DFT results

the chlorine-on-oxygen substitutional defect in InGaZnO4 (amorphous, 3 K/ps cooling) (n-type limit (EF at the CBM), references ½Cl2 and ½O2) was studied in HSE06 (remark: a learned potential made the glass; not checked against measurements), where its site-to-site variation (standard deviation) of ΔHf for the defect with charge +1 equals 0.63 eV.